CuAgGa2S2Se2 in P1, on the lattice of CuAgIn2S2Se2 / evGW0@r2SCAN / calculated energy gap: 0.7 eV
MnRu4Ga3 in R-3m / PBEsol+DMFT (remark: not the ground state) / calculated energy gap: 0.0 eV
HfNi2Ga in Immm / BEEF-vdW / calculated energy gap: 0.0 eV
ZrNbN2 in Pmma / MS-B86bl / calculated energy gap: 0.0 eV
Ni2In2SnSb in P-4m2 / PBEsol / calculated energy gap: 0.0 eV
TiTaCN in R-3m / HISS+SOC / calculated energy gap: 0.0 eV
Be8SeO7 in P3m1 / DD-r2SCANH / calculated energy gap: 7.1 eV
MgAg2GeS4 in I-4, on the lattice of MgAg2SnS4 / HSE06 / calculated energy gap: 2.3 eV